interstitial C at the Σ5 (310)[001] symmetric tilt grain boundary in θ-CuAl2, solute concentration per unit boundary area: 1.1 nm⁻² | r2SCAN meta-GGA (remark: not checked against measurements; may include another fault beside the boundary) | lowest segregation energy relative to the same kind of site in bulk CuAl$_2$ (negative if bound) -0.29 eV